First-principles data

When a vanadium-on-titanium substitution in rutile (titania) (charge 0, spin 1/2, about C2v symmetry, nucleus: V with 6 O at 1.73 to 2.16 Å, part of the defect and with the most spin) is calculated with r²SCAN on HSE06 geometries (remark: transition-metal guests' couplings missed their lab check; its structure isn't quite that of the measured centre; the orbital term is left out, and may be large), the isotropic ⁵¹V hyperfine coupling constant is -77.6 MHz and the ⁵¹V anisotropic hyperfine coupling constant b (A∥ = A_iso + 2b) is -96.5 MHz.
When a vanadium-on-hafnium substitution in hafnium orthosilicate (I4₁/amd, No. 141) (charge -1, spin 1, about Cs symmetry, nucleus: V with 7 O at 2.01 to 2.28 Å, part of the defect and with the most spin) is calculated with r²SCAN on HSE06 geometries (remark: transition-metal guests' couplings missed their lab check; the orbital term is left out, and may be large), the isotropic ⁵¹V hyperfine coupling constant is -126 MHz and the ⁵¹V anisotropic hyperfine coupling constant b (A∥ = A_iso + 2b) is 34.4 MHz.
We ran r²SCAN on HSE06 geometries on the complex formed by a beryllium-on-silicon substitution and a vanadium-on-silicon substitution in 4H-carborundum (4H polytype, charge 0, spin 1/2, on the hexagonal site of Si and the quasi-cubic site of Si, about C1 symmetry, nucleus: V with 4 C at 1.85 to 1.97 Å, part of the defect, 4.45 Å from the atom with the most spin) (remark: transition-metal guests' couplings missed their lab check) and found that its isotropic ⁵¹V hyperfine coupling constant is 0.29 MHz and its ⁵¹V anisotropic hyperfine coupling constant b (A∥ = A_iso + 2b) is 1.74 MHz.
We ran HSE06 on a vanadium-on-aluminum substitution in wurtzite aluminium nitride (P6₃mc, No. 186) (charge +1, spin 1/2, about Cs symmetry, nucleus: V with 4 N at 1.87 to 1.91 Å, part of the defect and with the most spin) (remark: transition-metal guests' couplings missed their lab check; sensitive to the k-mesh; the orbital term is left out, and may be large) and found that its isotropic ⁵¹V hyperfine coupling constant is -84.8 MHz and its ⁵¹V anisotropic hyperfine coupling constant b (A∥ = A_iso + 2b) is -102 MHz.
When vanadium (V, which isn't a vacancy) on La's site in hexagonal La2O3 (P-3m1) (charge 0, spin 1, about C3v symmetry, nucleus: V with 4 O at 1.91 to 1.97 Å, part of the defect and with the most spin) is calculated with r²SCAN on HSE06 geometries (remark: transition-metal guests' couplings missed their lab check; the orbital term is left out, and may be large), the isotropic ⁵¹V hyperfine coupling constant is -90.4 MHz and the ⁵¹V anisotropic hyperfine coupling constant b (A∥ = A_iso + 2b) is 47.2 MHz.